ordered Si0.5Ge0.5(10-10) surface in R-3m, H-terminated 3.4 Å slab | GGA-PBE | surface energy referenced to the bulk and molecular H2: 0.326 J m-2
SnGe in R-3m, (11-20) surface, 4.3 Å film, hydrogen-capped | PET-OMat-S (machine-learned potential) | surface energy referenced to the bulk and molecular H2: 0.233 J m-2
SnGe4 in C2/m, (100) surface, 18.2 Å film, hydrogen-capped | MACE-MPA-0 (machine-learned potential) | surface energy referenced to the bulk and molecular H2: 0.387 J m-2
beta-silicon carbide(110) surface, H-terminated 9.2 Å slab | optB88-vdW | surface energy referenced to the bulk and molecular H2: 0.013 J m-2
Sn2SiGe3(11-20) surface in P3m1, H-terminated 4.2 Å slab | PBE+D3 (remark: doubtful: it includes the strain energy of another functional's geometry) | surface energy referenced to the bulk and molecular H2: 0.372 J m-2
Ge5Si(010) surface in Imm2, H-terminated 6.1 Å slab | PET-MAD-S 1.6 (machine-learned potential) | surface energy referenced to the bulk and molecular H2: 0.437 J m-2
Si3GeSn2(11-20) surface in P3m1, H-terminated 4.2 Å slab | SevenNet-l3i5 (machine-learned potential) | surface energy referenced to the bulk and molecular H2: 0.370 J m-2
Si3Ge in Cc, (010) surface, 6.7 Å film, hydrogen-capped | GGA-PBE | surface energy referenced to the bulk and molecular H2: 0.110 J m-2
2H-silicon(10-10) surface, H-terminated 13.3 Å slab | revTPSS (remark: doubtful: it includes the strain energy of another functional's geometry) | surface energy referenced to the bulk and molecular H2: 0.117 J m-2
SnGe4Si(010) surface in Imm2, H-terminated 8.2 Å slab | GGA-PBE (remark: doubtful: it includes the strain energy of another functional's geometry) | surface energy referenced to the bulk and molecular H2: 0.326 J m-2
diamond (carbon), (111) face, H-terminated 14.4 Å slab | r²SCAN (remark: doubtful: it includes the strain energy of another functional's geometry) | surface energy referenced to the bulk and molecular H2: -0.950 J m-2
SiSn in P63mc, (11-20) surface, 6.3 Å film, hydrogen-capped | GGA-PBEsol | surface energy referenced to the bulk and molecular H2: 0.309 J m-2
R8 Ge in R-3, (11-20) surface, 16.0 Å film, hydrogen-capped | PET-OMAD-S (machine-learned potential) | surface energy referenced to the bulk and molecular H2: 0.456 J m-2
ordered Sn0.25Si0.25Ge0.5(11-20) surface in R3m, H-terminated 4.2 Å slab | MACE-MPA-0 (machine-learned potential) | surface energy referenced to the bulk and molecular H2: 0.179 J m-2
ordered Sn0.5Ge0.25Si0.25(11-20) surface in P3m1, H-terminated 8.6 Å slab | SevenNet-l3i5 (machine-learned potential) | surface energy referenced to the bulk and molecular H2: 0.472 J m-2
GeSi2(001) surface in C2/c, H-terminated 6.5 Å slab | GGA-PBE | surface energy referenced to the bulk and molecular H2: 0.151 J m-2